Formula; Case; Theory; Remark; Result
amorphous SiO₂ with a methylated surface, used as a model of SiOCH, having 2.8 Si-CH₃ and 1.4 OH per square nanometer; "tricarbonyl(2,3-dimethylbutadiene)ruthenium adsorbed on a full inhibitor layer of bis(dimethylamino)dimethylsilane (bound by SiMe2(NMe2)2 + H* → SiC4H12N* + C2H7N; 0.7 per nm²), 1.45 nm² cell"; r2SCAN+rVV10; "one patch of a glass that a learned potential made; the slab may have a lower form"; "d_min(H_molecule–O_surface) 2.44 Å; z-position of the precursor Ru relative to the top heavy atom of the undisturbed layer 0.5 Å; Bader charge of the adsorbate 0.00 e"
amorphous Al2O3 with 7.2 OH per nm²; "H2 adsorbed on a full inhibitor layer of HCOOH (bound by HCOOH + OH* → CHO2* + H2O; 4.5 per nm²), 1.11 nm² cell"; r2SCAN+rVV10; "one patch of a glass that a learned potential made; the slab has a lower form"; "d_min(H_molecule–O_surface) 2.56 Å; Bader charge of the adsorbate 0.00 e"
amorphous HfO₂ with 6.7×10¹⁴ OH/cm²; "H2 adsorbed on a full inhibitor layer of acetic acid (bound by AcOH + OH* → C2H3O2* + H2O; 6.7 per nm²), 1.19 nm² cell"; r2SCAN+rVV10; one patch of a glass that a learned potential made; "d_min(H_molecule–O_surface) 2.71 Å; Bader charge of the adsorbate 0.00 e"
amorphous Ta₂O₅ with 4.7×10¹⁴ OH/cm²; "tricarbonyl(trimethylenemethane)ruthenium adsorbed on a full inhibitor layer of acetylacetone (enol) (bound by Hacac + OH* → C5H7O2* + H2O; 3.1 per nm²), 1.27 nm² cell"; r2SCAN+rVV10; "one patch of a glass that a learned potential made; the slab has a lower form"; "d_min(H_molecule–O_surface) 2.56 Å; z-position of the precursor Ru relative to the top heavy atom of the undisturbed layer 0.3 Å; Bader charge of the adsorbate -0.01 e"